Computed values

Q: What does GGA-PBEsol give for hexagonal Mn2ZnC(10-10) surface (P63/mmc, no. 194) (film 12.2 angstroms in thickness)?
A: The density of electronic states g(E) within roughly 0.2 eV on either side of the Fermi level is 0.657 states/eV per atom, the spin polarization near EF is 4.98 % and the maximum local spin moment is 2.665 Bohr magnetons.

Task: estimate the r²SCAN result for hexagonal MoNi3 (P63/mmc, no. 194).
Answer: cell parameter a 5.030 Å and lattice constant c 4.229 Å

Q: What does PET-OMAD-S+D3(BJ) (machine-learned potential) give for the neutral V_{S} defect (site 2 of 5) in rhombohedral Hg2Zn6S5Se3 (R3m, no. 160) (48-atom simulation cell, with respect to the elemental phases)?
A: The formation energy E_f is 2.41 eV.

Task: estimate the GGA-PBEsol result for a 2D sheet of Ge2SnF8.
Answer: electron affinity (EA) 3.76 eV

Task: estimate the GGA-PBEsol result for rhombohedral Mg4Pt2Ag(10-11) surface (R-3m, no. 166) (film 11.5 angstroms in thickness).
Answer: electron work function 3.54 eV

Task: estimate the HISS result for beta-potassium silyl.
Answer: computed maximum gap around the Fermi energy 3.612 eV and computed occupied-unoccupied gap 3.612 eV

Task: estimate the BEEF-vdW result for the neutral V_{Ge} defect in orthorhombic Ti3Pt3GeSi2 (Imm2, no. 44) (36-atom simulation cell, with respect to the elemental phases) (remark: doubtful: it includes the strain energy of another functional's geometry).
Answer: formation energy E_f 3.49 eV

Q: What does HSE give for the neutral Cr_{Sb} defect in tetragonal CrPt6Sb (P4/mmm, no. 123) (32-atom host supercell)?
A: The density of electronic states g(E) within roughly 0.4 eV on either side of the Fermi level is 0.445 states/eV per atom, the spin polarization near EF is 6.08 %, the net spin magnetic moment per cell is 22.43 Bohr magnetons and the maximum local spin moment is 3.402 Bohr magnetons.

Q: What does r2SCAN+SOC give for tetragonal CaMg4Au2(001) surface (P42/mnm, no. 136) (film 8.9 angstroms in thickness)?
A: The electron work function is 3.57 eV.

Q: What does LDA give for Ir substituting for V in D022 VPt3 (I4/mmm) (20% Ir)?
A: The density of electronic states g(E) within roughly 0.4 eV on either side of the Fermi level is 0.956 states/eV per atom, the spin polarization near EF is 2.81 %, the net spin magnetic moment per cell is 0.347 Bohr magnetons and the maximum local spin moment is 0.106 Bohr magnetons.

Q: What does GGA-PBEsol give for Zr substituting for Ta (next to 10 Co and 2 Rh) in Ta3RhCo8 (P2/m) (1 in 6)?
A: The ΔE_sub is 0.24 eV.

Q: What does SCAN give for orthorhombic CsKMgCdSb2 (Pmm2, no. 25)?
A: The volume is 34.8 Å³/atom.

Q: What does r2SCAN-L give for the neutral V_{Al} defect (next to 6 Al and 6 Zr) in trigonal HfZr3Al2C2 (P3m1, no. 156) (32-atom host supercell)?
A: The density of electronic states g(E) within roughly 0.4 eV on either side of the Fermi level is 0.441 states/eV per atom.

Q: What does HISS give for HfTi2Pt4Sb4 (I-42m)?
A: The computed maximum gap around the Fermi energy is 1.480 eV and the computed occupied-unoccupied gap is 1.480 eV.

Q: What does r²SCAN give for the (10-10) surface of Hf2AlB6 (P6/mmm) (18.5 Å film)?
A: The average nearest-neighbor distance ⟨dNN⟩ is 1.981 Å, the distance between the top and bottom atomic planes of the slab is 17.08 Å and the min. internuclear distance is 1.670 Å.

Task: estimate the HSE result for tetragonal NpPd2Ge2(100) surface (I4/mmm, no. 139) (film 8.2 angstroms in thickness) (remark: doubtful: it includes the strain energy of another functional's geometry).
Answer: E_surf 1.26 J/m²